Within DD-PBE0 on HSE06 geometries, Cl substituting for C next to B substituting for C in 4H-SiC (4H polytype, charge +1, spin 1/2, on the hexagonal site of C and the quasi-cubic site of C, about Cs symmetry, nucleus: C with 4 Si at 1.88 Å, 4.36 Å from the atom with the most spin) is found to have an isotropic ¹³C hyperfine coupling a of 19.9 MHz, an axial ¹³C hyperfine coupling b (A∥ = a + 2b) of 1.74 MHz and a net spin on the atom (in its Voronoi cell) of 0.018 electrons.
An Ag substitutional in C (Fd3̄m, #227) (charge +1, spin 1, about C3v symmetry, nucleus: C with 3 C at 1.50 Å and 1 Ag at 1.90 Å, 3.03 Å from the atom with the most spin) was studied in PBEsol on HSE06 geometries, where its isotropic ¹³C hyperfine coupling a equals -1.87 MHz, its axial ¹³C hyperfine coupling b (A∥ = a + 2b) equals -1.17 MHz and its net spin on the atom (in its Voronoi cell) equals -0.006 electrons.